First-principles data

Calculations on gaseous TaCl4(NH2) (name: amidotetrachlorotantalum) with ωB97X-D3(BJ) yield a shortest Ta-Cl distance (center to ligand) of 2.287 Å, a longest Ta-Cl distance (center to ligand) of 2.321 Å, a Ta-N distance of 1.947 Å, a smallest Cl-Ta-Cl angle of 92 degrees, a largest Cl-Ta-Cl angle of 171 degrees and a smallest Cl-Ta-N angle of 86 degrees.

Calculations on gaseous TaCl5(CO)⁺ (doublet, cation of: carbonylpentachlorotantalum) with ωB97X-D3(BJ) yield a shortest Ta-Cl distance (center to ligand) of 2.212 Å, a longest Ta-Cl distance (center to ligand) of 2.432 Å, a Ta-C distance of 2.463 Å, a smallest C-Ta-Cl angle of 78 degrees, a largest C-Ta-Cl angle of 175 degrees and a smallest Cl-Ta-Cl angle of 63 degrees.

Calculations on gaseous TaCl2(OEt)⁻ (doublet, anion of: dichloro(ethoxo)tantalum) with ωB97X-D3(BJ) yield a shortest Ta-Cl distance (center to ligand) of 2.368 Å, a longest Ta-Cl distance (center to ligand) of 2.386 Å, a Ta-O distance of 1.871 Å, a Cl-Ta-Cl angle of 102 degrees, a smallest Cl-Ta-O angle of 119 degrees and a largest Cl-Ta-O angle of 139 degrees.

Calculations on gaseous TaCl3(NMe2)⁺ (singlet, cation of: trichloro(dimethylamido)tantalum) with ωB97X-D3(BJ) yield a shortest Ta-Cl distance (center to ligand) of 2.218 Å, a longest Ta-Cl distance (center to ligand) of 2.238 Å, a Ta-N distance of 1.876 Å, a smallest Cl-Ta-Cl angle of 110 degrees, a largest Cl-Ta-Cl angle of 112 degrees and a Cl-Ta-N angle of 108 degrees.

Calculations on gaseous TaCl5(SMe2)⁻ (doublet, anion of: pentachloro(dimethyl sulfide)tantalum) with ωB97X-D3(BJ) yield a shortest Ta-Cl distance (center to ligand) of 2.360 Å, a longest Ta-Cl distance (center to ligand) of 2.426 Å, a Ta-S distance of 2.628 Å, a smallest Cl-Ta-Cl angle of 90 degrees, a largest Cl-Ta-Cl angle of 176 degrees and a smallest Cl-Ta-S angle of 82 degrees.

Calculations on gaseous TaCl4(NEtMe)⁻ (doublet, anion of: tetrachloro(ethylmethylamido)tantalum) with ωB97X-D3(BJ) yield a shortest Ta-Cl distance (center to ligand) of 2.371 Å, a longest Ta-Cl distance (center to ligand) of 2.432 Å, a Ta-N distance of 1.963 Å, a smallest Cl-Ta-Cl angle of 88 degrees, a largest Cl-Ta-Cl angle of 171 degrees and a smallest Cl-Ta-N angle of 94 degrees.

Calculations on gaseous TaCl5(py)⁺ (doublet, cation of: pentachloro(pyridine)tantalum) with ωB97X-D3(BJ) yield a shortest Ta-Cl distance (center to ligand) of 2.244 Å, a longest Ta-Cl distance (center to ligand) of 2.452 Å, a Ta-N distance of 2.302 Å, a smallest Cl-Ta-Cl angle of 63 degrees, a largest Cl-Ta-Cl angle of 156 degrees and a smallest Cl-Ta-N angle of 81 degrees.

Calculations on gaseous TaCl4(dmp) (dmp: 3-dimethylaminopropyl) with PBE0-D3(BJ) yield a shortest Ta-Cl distance (centre to ligand) of 2.276 Å, a longest Ta-Cl distance (centre to ligand) of 2.346 Å, a Ta-C distance (centre to ligand) of 2.183 Å, a Ta-N distance (centre to ligand) of 2.468 Å, an intrinsic atomic orbital charge on the central Ta of 1.38 e and a Bader charge on the central Ta of 2.58 e.